Computed values

Crystal & System & Theory & Remark & Stable charge state across the Si$_{0.25}$Ge$_{0.75}$ band gap [e] \\
\hline
O vacancy near the interface of SiO$_{2}$ on Si$_{0.25}$Ge$_{0.75}$(001) at its own lattice constant & 0.5 Å from interface 2 in a-SiO$_{2}$, coordinated by 2 Si & HSE06 hybrid DFT & one site in one model; shallow levels aren't counted & 0.00 \\